Calculated properties

With r2SCAN+rVV10, we obtain for Zn7CoTe8 in P-4m2 a magnetic moment of 0.00 μ_B/atom.
Calculations on MoTc₄Si₃ in C2/m with DFT-r2SCAN yield a magnetic moment of 0.00 μ_B/atom.
Calculations on Pd3ZnIn4 in Im-3m with r2SCAN+rVV10 yield a magnetic moment of 0.00 μ_B/atom.
With r2SCAN+rVV10, we obtain for MgHgCd₂Se₄ in I4̄2m a magnetic moment of 0.00 μ_B/atom.
With DFT-r2SCAN, we obtain for NaLaAlSbO₆ in R3 a magnetic moment of 0.00 μ_B/atom.
Calculations on Zr₃VBeB₇ in P3m1 with DFT-r2SCAN yield a magnetic moment of 0.00 μ_B/atom.
Calculations on Ge2SeS in Pmc21 with DFT-r2SCAN yield a magnetic moment of 0.00 μ_B/atom.
With r2SCANh, we obtain for Ca₂Pb₂ZrTi₃O₁₂ in P1 a magnetic moment of 0.00 μ_B/atom.
With r2SCAN+rVV10, we obtain for CuInSn2S4 in P21 a magnetic moment of 0.00 μ_B/atom.
With DFT-r2SCAN, we obtain for VBeSi in P63/mmc a magnetic moment of 0.41 μ_B/atom.
With DFT-r2SCAN, we obtain for Ba₃FeWMoO₉ in P4mm a magnetic moment of 0.00 μ_B/atom.
Calculations on Na₈CaPd in Cmcm with revTPSS yield a magnetic moment of 0.00 μ_B/atom.